Computed values

We ran r2SCAN+rVV10 on the band of the C-C stretch of CH bonded to two C and Hf (mixed with the bend of CH bonded to two C and Hf; C-C stretch of CH3 bonded to C; the highest in wavenumber of 3 such; 2 modes per cell) at the reacting site after the step O-H* + Hf(MeCp)2Me(OMe) → O-Hf(MeCp)2Me* + MeOH on α-cristobalite SiO2(101) with 4.9 single silanols per nm² (1.6 nm² cell) (remark: such values missed their lab check in r2SCAN+rVV10; the product may have lower forms) and found that its min. harmonic freq. in the band is 1518 cm^-1 and its upper end of the band's harmonic frequency range is 1522 cm^-1.